* ordered HgTe0.5S0.5 [P-4m2]: PET-OMAD-S (machine-learned potential) energy of mixing from HgTe and HgS in the F-43m structure 26.32 meV/atom